the reaction CCC* → C2* + C* on Al/Cu-terminated η2-CuAl(001) (axes b < c < a) was studied in rev-vdW-DF2 (remark: not checked against measurements), where its reaction energy (each species adsorbed separately) equals -0.05 eV.

Within rev-vdW-DF2, the reaction AlH(N(CH3)2)2* → AlH(N(CH3)2)* + N(CH3)2* on Al-terminated D023-ZrAl3(110) (remark: this method puts whole depositions too far uphill) is found to have a reaction energy (each species adsorbed separately) of -0.09 eV.

Within r2SCAN+rVV10//rev-vdW-DF2, the reaction cyclo[CCHCHCHCH]* → CHCHCHCHC* on Si-terminated HfSi(210) (axes b < c < a) (remark: not checked against measurements) is found to have a reaction energy (each species adsorbed separately) of 0.29 eV.

the dissociation of adsorbed HCOOH into adsorbed CHOH and O on O-precovered Ru(0001) (9.8 O atoms per nm²) (simulation cell of 1.02 nm² in the surface plane) was studied in optB88-vdW//rev-vdW-DF2 (remark: not checked against measurements), where its reaction energy (each species adsorbed separately) equals 0.65 eV.

the reaction Hf(N(CH3)2)3Cp(NH)* + H* → Hf(N(CH3)2)2Cp(NH)* + HN(CH3)2* on Hf/N-terminated HfN(100) was studied in optB88-vdW//rev-vdW-DF2 (remark: this method puts whole depositions too far uphill), where its reaction energy (each species adsorbed separately) equals 0.25 eV.

Within RPBE//r2SCAN+rVV10, the reaction Al(CH3)2* → AlCH3* + CH3* (decomposition of an adsorbed fragment; the group's CH3 moves to a surface Ga atom that is bonded to its site, and its Al atom bonds to a surface P atom that is two bonds from its site) at two bonded surface atoms (Ga-CH3 and P-Al(CH3)2) on otherwise adsorbate-free GaP(110) (periodic cell with a 1.25 nm² cross section) (remark: not checked against measurements; the initial surface has a lower form; the surface rearranged as it relaxed) is found to have a reaction energy of 0.04 eV.

the splitting of surface-bound SiH2I2 into surface-bound SiH2I and I on the Co/Si-terminated (100) face of CoSi already carrying 20.5 adsorbed cobalt atoms per square nanometer (simulation cell of 1.17 nm² in the surface plane) was studied in optB88-vdW//rev-vdW-DF2 (remark: not checked against measurements; an adsorbed state may be short-lived; it may split as it lands), where its reaction energy (each species adsorbed separately) equals -2.36 eV.

Within ωB97M-V//r2SCAN+rVV10, the etch step *HfBr3 + HBr(g) → *HfBr3-Br + H (on 1 O), where Br is shared with Hf and Hf (HBr splitting its H-Br bond; once the site has reacted with 3 HBr) on bare a-HfO2 slab (lateral cell area of 1.19 nm²) (remark: not checked against measurements; a surface atom is also pulled from its site; one patch of a glass that a learned potential made; other bonds change too; the product isn't quite the equation's) is found to have a reaction energy (from the separated reactants to the product) of -1.50 eV.

The reaction SiH3(NiPr2) → SiH3* + NiPr2* (dissociative adsorption) on bare Si(100), with buckled dimers (p(2×2)) (1.18 nm² cell) was studied in rev-vdW-DF2//r2SCAN+rVV10 (remark: not checked against measurements; the path was followed in a higher electronic state), where its reaction energy (from the separated reactants to the product) equals -2.00 eV.

Within rev-vdW-DF2, CH3OH* → CH2OH* + H* on Rh(111) precovered with 1.3 hfac nm⁻² (1.57 nm² cell, hfac: hexafluoroacetylacetonate) (remark: not checked against measurements) is found to have a reaction energy (each species adsorbed separately) of 0.04 eV.

Within r2SCAN+rVV10//rev-vdW-DF2, the reaction Hdmap* → dmap* + H* on Al/Cu-terminated θ-CuAl2(101) (Hdmap: 1-dimethylamino-2-propanol, dmap: 1-dimethylamino-2-propoxide) (remark: not checked against measurements) is found to have a reaction energy (each species adsorbed separately) of -1.03 eV.

Within HSE06-D3(BJ)//r2SCAN+rVV10 with a CCSD(T) cluster correction, the reaction O-SiH(NMe2)(OH)* + H2O → O-SiH(OH)2* + HNMe2 (co-reactant's ligand exchange; following O-H* + SiH(NMe2)3 → O-SiH(NMe2)2* + HNMe2 and then O-SiH(NMe2)2* + H2O → O-SiH(NMe2)(OH)* + HNMe2; the grafted Si is bonded to one O of the surface) on α-cristobalite SiO2(101) at a hydroxyl coverage of 4.9 nm⁻² (one OH per silanol Si) (periodic cell with a 1.63 nm² cross section) (remark: not checked against measurements; the by-product is still bonded) is found to have a reaction energy (from the separated reactants to the adsorbed products, before desorption) of -0.23 eV and a desorption energy of the gaseous product of 0.25 eV.

The ligand transfer F* + TiCl4 → Cl* + TiFCl3, which hands Cl to a top Al atom (originally bonded to 6 F; already with 2 Cl in place of as many F) on alpha-AlF3 (01-12), 6-fold coordinated site (lateral cell area of 1.92 nm²) was studied in RPBE//r2SCAN+rVV10 (remark: not checked against measurements; the ligand ends on another atom), where its reaction energy (from the separated reactants to the separated products) equals 0.20 eV.

Within r2SCAN on r2SCAN+rVV10 geometries, the reaction Si-H + HCl → Si-Cl + H2 of one molecule with one Si-H bond in silicon-rich hydrogenated amorphous silicon nitride (SiN:H) with 13% H (modelled as Si52N56H16) (at one 1.48 Å bond picked as typical, with the attacked Si bonded to 1 H, 2 N and 1 Si, and the leaving H to 1 Si) (remark: the same calculation in r2SCAN+rVV10 missed its lab check on reaction energies; the glass is a bond-switching model) is found to have a reaction energy (from the free gas and the empty glass, with the by-product removed to the gas, negative if favourable) of -0.12 eV.

Within rev-vdW-DF2, the reaction CH2CCHC* → CH2C* + CHC* on Ir(111) precovered with 3.9 C per nm² (1.03 nm² cell) (remark: not checked against measurements; the layer rearranges into a higher form than its reference, and a lower one may exist; the search may have missed a lower arrangement of the layer) is found to have a reaction energy (each species adsorbed separately) of 0.62 eV.

The reaction Zr-O + HBr → Zr-Br + H-O of one molecule with one Zr-O bond in Zr2Al2O7 (amorphous) (at one 2.15 Å bond chosen for a low-lying TS, where the attacked Zr has 7 O neighbors and the leaving O has 2 Al and 1 Zr, at 103° and 129° to the bond) was studied in r2SCAN on r2SCAN+rVV10 geometries (remark: the same calculation in r2SCAN+rVV10 missed its lab check on reaction energies; a learned potential made the glass; other bonds change too; the search is unsure in glasses with a metal; the molecule splits at another bond first; the attacked bond doesn't fully break), where its reaction energy (from the free gas and the empty glass, negative if favourable) equals 0.94 eV.

Within RPBE//r2SCAN+rVV10, the etch step (*Ge)3GeCl + Cl(g) → (*Ge)2GeCl2 + *Ge• (Cl• breaking the Ge-Ge back bond) on Ge(111) with one H on each top Ge atom (lateral cell area of 1.25 nm²) (remark: not checked against measurements; its electronic state is in doubt; without the halogen atom's spin-orbit coupling) is found to have a reaction energy (from the separated reactants to the product, at the best site found) of -0.81 eV.

Within RPBE//r2SCAN+rVV10, the reaction O2 → O* + O* (dissociative adsorption) on pristine Ta(110) surface (1.23 nm² slab cell) (remark: not checked against measurements) is found to have a reaction energy (from the separated reactants to the product) of -9.21 eV.

the reaction CH3N(CH3)CH2CH2N(CH2)CH2* → CH3N(CH3)CH2CH2NCH2* + CH2* on Co/Si-terminated CoSi2(110) was studied in r2SCAN+rVV10//rev-vdW-DF2 (remark: not checked against measurements), where its reaction energy (each species adsorbed separately) equals -1.05 eV.

SiCl3I(a) → SiCl3(a) + I(a) on the Si-terminated (110) face of Mo5Si3 was studied in rev-vdW-DF2 (remark: not checked against measurements), where its reaction energy (each species adsorbed separately) equals -1.89 eV.

the reaction H2* → 2 H* on Al-terminated Ni2Al3(10-11) was studied in optB88-vdW//rev-vdW-DF2 (remark: not checked against measurements), where its reaction energy (each species adsorbed separately) equals -0.87 eV.

the reaction SiH3CH3* → CH3* + SiH3* on Si-terminated tetragonal MoSi2(112) precovered with 3.6 (Cp) per nm² (simulation cell of 1.65 nm² in the surface plane) was studied in RPBE//rev-vdW-DF2 (remark: not checked against measurements; the layer rearranges into a higher form than its reference, and a lower one may exist; the search may have missed a lower arrangement of the layer), where its reaction energy (each species adsorbed separately) equals 0.66 eV.

Within r2SCAN on r2SCAN+rVV10 geometries, the reaction P=O + HCl → P(Cl)-OH of one molecule with one P=O bond in borophosphosilicate glass with three B and two P to 14 Si (modelled as Si28B6P4O75) (at one 1.46 Å bond picked as typical, with the attacked P bonded to 4 O, and the double bond's O to 1 P) (remark: the same calculation in r2SCAN+rVV10 missed its lab check on reaction energies; the glass is a bond-switching model; the molecule splits at another bond first) is found to have a reaction energy (from the free gas and the empty glass, negative if favourable) of 1.11 eV.

the reaction SiCl2F2* → SiCl2F* + F* on Si/Ti-terminated Ti5Si3(0001) was studied in optB88-vdW//rev-vdW-DF2 (remark: not checked against measurements; the program warned about an electronic state), where its reaction energy (each species adsorbed separately) equals -1.46 eV.

Within optB88-vdW//rev-vdW-DF2, the reaction CH3OH* → CH2OH* + H* on Mo(321) precovered with 2.7 CH2CHCH2 per nm² (1.11 nm² cell) (remark: not checked against measurements) is found to have a reaction energy (each species adsorbed separately) of -0.45 eV.

Within rev-vdW-DF2, the reaction Pt(CH3)2(cod)* + H* → Pt(CH3)(cod)* + CH4* on Pt(111) (cod: 1,5-cyclooctadiene) (remark: this method puts whole depositions too far uphill) is found to have a reaction energy (each species adsorbed separately) of -0.48 eV.

the reaction cyclo[C(CH2CH3)(SiCl2)CHCHCHCH]* → (EtCp)* + SiCl2* on Ni/Si-terminated NiSi(010) (axes b < a < c) was studied in RPBE//rev-vdW-DF2 (remark: not checked against measurements; may include a sideways shift of the top layer, which this method favours), where its reaction energy (each species adsorbed separately) equals -0.33 eV.

Within r2SCAN+rVV10, the reaction La-O + HBr → La-Br + H-O of one molecule with one La-O bond in La2O3 (amorphous) (at one representative 2.48 Å La–O bond, attacked La coordinated by 7 O, leaving O by 4 La at 93°, 98° and 103° to that bond) (remark: this method missed its lab check on reaction energies; a learned potential made the glass; other bonds change too; the search is unsure in glasses with a metal; the molecule falls apart with no barrier; the attacked bond doesn't fully break; includes a lasting rearrangement of the glass) is found to have a reaction energy (from the free gas and the empty glass, negative if favourable) of -1.12 eV.

the reaction TiBr* + H* → Ti* + HBr* on Si/Ti-terminated C54-TiSi2(131) (axes a < b < c) was studied in r2SCAN+rVV10//rev-vdW-DF2 (remark: this method puts whole depositions too far uphill), where its reaction energy (each species adsorbed separately) equals 2.39 eV.

Within rev-vdW-DF2, the dissociation of adsorbed Al(CH3)3 into adsorbed Al(CH3)2 and CH3 on the Al-terminated Al3Ta(110) surface precovered with 17.2 aluminum atoms per nm² (simulation cell of 1.4 nm² in the surface plane) (remark: this method puts whole depositions too far uphill; the surface itself rearranges) is found to have a reaction energy (each species adsorbed separately) of -0.07 eV.

the reaction Ru(C2H5)Cl3* + H* → RuCl3* + C2H6* on the Al/Ru-terminated RuAl(110) surface was studied in RPBE//rev-vdW-DF2 (remark: this method puts whole depositions too far uphill), where its reaction energy (each species adsorbed separately) equals 0.38 eV.

the reaction TaCp(CO)4* → TaCp(CO)3* + CO* on N-terminated ε-TaN(10-11) was studied in rev-vdW-DF2 (remark: this method puts whole depositions too far uphill), where its reaction energy (each species adsorbed separately) equals -2.38 eV.